Calculated properties

Within r2SCAN meta-GGA, the GdLuO3(001) surface [Pnma] (5.6 Å thick film) (remark: doubtful: it includes the strain energy of another functional's geometry) is found to have a surface energy σ of 1.44 J/m2.
Within MACE-MPA-0 (machine-learned potential), the PtNi2CuAl4(110) surface [P4mm] (8.2 Å thick film) is found to have a surface energy σ of 1.21 J/m2.